DFT results

With r2SCAN, we obtain for HoH3O3 (P63/m) a maximum site-projected spin moment of 3.891 μ_B. With PET-OMat-S (machine-learned potential), we obtain for MgRuGa2 (P21/c) (remark: without LO-TO splitting) an ω_max(Γ) of 273 1/cm. Calculations on the Nb₆Ta(100) surface (I4/mmm) (thickness t = 4.9 Å) with PBEsol yield a calculated energy band gap of 0.00 eV. Calculations on the GeIn₂STe₂(112̄0) surface (P3m1) (thickness t = 6.2 Å) with HSE06 yield an IP of 4.34 eV. With PBEsol, we obtain for the (10-10) surface of U3O8 (P-62m) (5.9 Å film) a maximum site-projected spin moment of 0.967 μ_B. With AM05, we obtain for Ag₃Te (P6₃/mmc) a DOS near E_F (about ±0.2 eV) of 0.187 states/eV per atom. Calculations on Ta2Ir5RuSi4 (I4/mmm) with HISS yield an atomic volume of 13.5 Å³ per atom. With PBEsol, we obtain for the (010) surface of LaPTe (Pnma) (6.0 Å film) a vacuum work function of 4.00 eV. Calculations on tin replacing antimony (SnSb) (site 4 of 4) in AlAs₂Ga₅Sb₄ (Pmm2) (1-in-8 replacement) with r2SCAN+rVV10 (remark: doubtful) yield a substitutional energy of 0.89 eV. With PET-MAD-S 1.6 (machine-learned potential), we obtain for Ca₂RaSb₂ (P3̄m1) a bulk modulus of 32 GPa. With HSE06, we obtain for the (100) surface of CdZn4S5 (Imm2) (5.8 Å film) an electron affinity (EA) of 3.33 eV. With PET-MAD-S 1.6 (machine-learned potential), we obtain for a neutral silver antisite on the germanium site (AgGe) in Ag₂GePbS₄ (Ama2) (32-site supercell, all Δμ = 0 relative to the elemental phases) an energy of formation of 3.08 eV. With HSE06, we obtain for the Cd₃SSe₂(101̄0) surface (P6₃mc) (thickness t = 3.7 Å) an electron affinity (EA) of 3.48 eV. With HSE06, we obtain for the (11-20) surface of Pb2CdSTe2 (P-3m1) (6.5 Å film) a calculated minimum direct band gap of 1.279 eV. Calculations on ZrIrGa2 (Cmcm) with r2SCAN yield an atomic volume of 16.6 Å³ per atom. With r2SCAN, we obtain for the BiInO₂(101̄0) surface (R3̄m) (thickness t = 8.7 Å) a surface energy σ of 0.84 J/m^2. With HSE06, we obtain for the Mg₂O₄Si(010) surface (Fddd) (thickness t = 9.3 Å) an electron affinity (EA) of 3.07 eV. Calculations on a neutral vacancy on the ruthenium sublattice (VRu) (site 2 of 3) in P₂Ru₃Ti (Pmc2₁) (24-site supercell, all Δμ = 0 relative to the elemental phases) with LDA (remark: doubtful: it includes the strain energy of another functional's geometry) yield an energy of formation of 2.25 eV. With SOGGA, we obtain for indium replacing strontium (InSr) in Cu₃O₅Sr₂ (Cmmm) (1-in-8 replacement) (remark: doubtful: it includes the strain energy of another functional's geometry) a substitutional energy of 3.29 eV. With PBEsol, we obtain for lanthanum replacing europium (LaEu) in EuMg₂Sb₂ (P3̄m1) (1-in-6 replacement) a substitutional energy of 0.21 eV. Calculations on a neutral vacancy on the platinum sublattice (VPt) (next to 1 As and 7 Pt) in AsBa₂Pt₈ (Cm) (33-site supercell, all Δμ = 0 relative to the elemental phases) with SG4 (remark: doubtful: it includes the strain energy of another functional's geometry) yield an energy of formation of 1.95 eV. With PBEsol, we obtain for the (100) surface of Ca2Mg5Y (I4/mmm) (5.3 Å film) a DOS near E_F (about ±0.2 eV) of 0.944 states/eV per atom. With r2SCAN+SOC, we obtain for a neutral vacancy on the gold sublattice (VAu) (8-fold site) in Au₆Cu (P4/mmm) (28-atom simulation cell, Cu-rich chemical potentials) (remark: doubtful: it includes the strain energy of another functional's geometry) an energy of formation of 1.11 eV. With LAK, we obtain for Ba₂Ga₂Ge₂PbPt₂Sn (C2) (remark: doubtful: it includes the strain energy of another functional's geometry) a mixing energy relative to BaPtGaSnGe and BaPtGaPbGe in the Aem2 structure of 4.668 meV atom⁻¹. Calculations on zirconium replacing platinum (ZrPt) in Cu3Au-type Pt₃Ti (16.7% Zr-doped) with PBEsol+SOC yield a DOS near E_F (about ±0.4 eV) of 0.762 states/eV per atom. With PBEsol+SOC, we obtain for a two-dimensional structure of FeNiSe₄ (C2/m) (2L) a DOS near E_F (about ±0.2 eV) of 0.625 states/eV per atom, a maximum site-projected spin moment of 1.557 μ_B and a maximum magnitude of the site-projected orbital moment of 0.076 μ_B. With r2SCAN, we obtain for the (100) surface of HfGeO4 (P-421m) (9.2 Å film) an electron affinity (EA) of 3.93 eV. Calculations on a neutral chlorine self-interstitial (Clᵢ) in vacancy-ordered double perovskite Cl₆Rb₂Zr (calculated in a cell of 36 atoms) with RS-DDH (remark: doubtful) yield a calculated largest energy gap near the Fermi level of 2.960 eV. Calculations on strontium replacing cadmium (SrCd) in chalcopyrite As₂CdGe (I4̄2d) (1-in-8 replacement) with PBEsol yield a substitutional energy of -0.45 eV. Calculations on the AlNbTiW(110) surface (F4̄3m) (thickness t = 6.7 Å) with LDA yield a vacuum work function of 4.29 eV. Calculations on copper replacing palladium (CuPd) in Co₃NiPd₂Pt₂ (P4̄m2) (1-in-8 replacement) with PBEsol yield a substitutional energy of 0.16 eV. Calculations on PtCu3 (P63/mmc) with TM yield a DOS near E_F (about ±0.2 eV) of 0.365 states/eV per atom.